Calculated properties

Q: What does DFT (PBE) give for BeLiAs (100) [P4/nmm] (film thickness 5.6 Å)?
A: The E_surf is 0.7 J/m2.

Task: estimate the PBE+D3(BJ) result for a sheet of HfSSe [P3m1] (5 layers).
Answer: energy of cleavage 0.4 J/m2